DFT results

ordered MgS<sub>0.2</sub>Se<sub>0.8</sub> [I4/mmm], biaxially strained by -1.5% in the (001) plane; PBEsol; low-frequency dielectric constant 16.5
AlHfTaO<sub>6</sub> [P4<sub>2</sub>nm], at the lattice parameters of ScHfTaO<sub>6</sub>; PBEsol; low-frequency dielectric constant 47.5